Calculated properties

Rb2CeYSe4 (P2/m) | r2SCAN+rVV10 | electron density-of-states effective mass 1.6 m_0 | conduction band effective density of states Nc at 300 K 5.2e+19 cm^-3 | energy offset of the next same-spin conduction band 0.01 eV | hole DOS effective mass 26 m_0 | valence band effective density of states Nv at 300 K 3.4e+21 cm^-3 | ΔE to next VB (same spin) 1.50 eV
Nd3Tl5 (Cmcm) | DFT-r2SCAN | V/N 28.5 Å³ per atom
Ba6NiAg (P-31c) | DFT-r2SCAN | stiffness matrix element C11 21.2 GPa | stiffness matrix element C12 7.5 GPa | stiffness matrix element C13 6.1 GPa | stiffness matrix element C33 23.9 GPa | stiffness matrix element C44 5.3 GPa | stiffness matrix element C15 -1.8 GPa
La5AgAl4 (P4/mmm) | DFT-r2SCAN | stiffness matrix element C11 69.8 GPa | stiffness matrix element C12 37.3 GPa | stiffness matrix element C13 43.7 GPa | stiffness matrix element C33 66.7 GPa | stiffness matrix element C44 38.7 GPa | stiffness matrix element C66 47.8 GPa
Ba2CuAgAs2 (P-6m2) | r2SCAN+rVV10 | electric field gradient (EFG) Vzz at barium nuclei -3.80 ×10²¹ V/m² | EFG asymmetry (Ba) 0.00 | magnitude of the Ba quadrupole coupling constant 21.7 MHz | frequency of the uppermost Ba NQR line 10.9 MHz | electric field gradient (EFG) Vzz at copper nuclei 9.36 ×10²¹ V/m² | EFG asymmetry (Cu) 0.00
Sc3Cu2Zn (P4/mmm) | DFT-r2SCAN | modulus of elasticity in shear 45.9 GPa | tensile modulus 118 GPa | Poisson ratio (ν) 0.28 | crystal density 5.19 g/cc | modulus of hydrostatic compression 90.9 GPa | universal elastic anisotropy (AU) 0.60
Li2MgPt2Si2 (R-3m) | DFT-r2SCAN | product of resistivity and electron mean free path along the least favourable axis 91.2 ×10⁻¹⁶ Ω m²
CuInCr4Te8 (F-43m) | r2SCAN+rVV10 | absolute local spin moment on Cr including SOC 3.16 μB | total ms (with SOC) 12.06 μB per formula unit
C10H18Cu3N4O16P4 (P-1) | r2SCAN+rVV10 | shortest Cu–O bond length 1.92 Å
Mo5Pt4 (I4/mmm) | DFT-r2SCAN | plasma frequency 4.19 eV | vF,rms 3.63 ×10⁵ m/s | ρ0λ product 11.4 ×10⁻¹⁶ Ω m² | minimum unscreened plasma frequency 4.12 eV | largest intraband plasma frequency 4.33 eV | ρ × λ (best axis) 10.5 ×10⁻¹⁶ Ω m²
YIr2In5 (Immm) | DFT-r2SCAN | plasma frequency 4.13 eV | vF,rms 6.28 ×10⁵ m/s | ρ0λ product 19.2 ×10⁻¹⁶ Ω m² | minimum unscreened plasma frequency 3.76 eV | largest intraband plasma frequency 4.71 eV | ρ × λ (best axis) 14.7 ×10⁻¹⁶ Ω m²
RbKCrO3 (P-1) | r2SCAN+U | electron density-of-states effective mass 3.1 m_0 | conduction band effective density of states Nc at 300 K 1.4e+20 cm^-3 | energy offset of the next same-spin conduction band 0.11 eV | opposite-spin CB edge relative to the overall CB minimum 0.93 eV | effective mass (holes) 12 m_0 | hole DOS effective mass 7.9 m_0
Ca2CoRu3Si4 (P-4m2) | DFT-r2SCAN | interband part of Im ε(ω) at a photon energy of 3 eV 11 | interband part of Im ε(ω) at a photon energy of 5 eV 6.7
Pd6Au5In (Cmmm) | DFT-r2SCAN | Fermi-level density of states 0.28 per eV per atom
K3GaBi2 (Ibam) | r2SCAN+rVV10 | conduction-band effective mass 0.10 m_0
IrPdAl2 (Fm-3m) | DFT-r2SCAN | occupation n_5d per Ir atom 8.3 | occupied Ir 5d band centre relative to EF -3.49 eV | occupation n_4d per Pd atom 9.3 | occupied Pd 4d band centre relative to EF -4.40 eV | occupation n_3p per Al atom 2.1 | occupied Al 3p band centre relative to EF -5.03 eV